{"formula": "SnZnLi2Se2Te2", "sg": "C2", "xc": "r²SCAN+rVV10", "E_form [eV atom⁻¹]": -0.77}
{"formula": "LaBr2Cl", "sg": "Cmcm", "xc": "r2SCAN", "E_form [eV atom⁻¹]": -2.54}
{"formula": "SnIn3", "sg": "Pmmn", "xc": "r2SCAN", "remark": "doubtful", "E_form [eV atom⁻¹]": 0.07}
{"formula": "W3NbTa2C3", "sg": "P3m1", "xc": "r²SCAN+D3(BJ)-ATM", "E_form [eV atom⁻¹]": -0.39}
{"formula": "InAgSr", "sg": "Imm2", "xc": "AM05", "remark": "doubtful: it includes the strain energy of another functional's geometry", "E_form [eV atom⁻¹]": -0.37}
{"formula": "AgYSr2F8", "sg": "I4/mmm", "xc": "MS0", "E_form [eV atom⁻¹]": -3.57}
{"formula": "ordered Ta0.5Nb0.5N", "sg": "Pmm2", "xc": "r2SCAN", "remark": "doubtful: two programs disagree under PBEsol", "E_form [eV atom⁻¹]": -1.30}
{"formula": "HfNa2TeO6", "sg": "R-3", "xc": "MS1", "E_form [eV atom⁻¹]": -2.20}
{"formula": "AgZn2W", "sg": "P4/mmm", "xc": "r2SCAN", "E_form [eV atom⁻¹]": 0.13}
{"formula": "Ga2InAg3Te6", "sg": "C2", "xc": "SevenNet-0 (machine-learned potential)", "E_form [eV atom⁻¹]": -0.30}
{"formula": "Al2Li2SeTe3", "sg": "C2", "xc": "PBEsol", "E_form [eV atom⁻¹]": -0.76}
{"formula": "Au3AgY2Mg2", "sg": "I4mm", "xc": "HSE06", "E_form [eV atom⁻¹]": -0.63}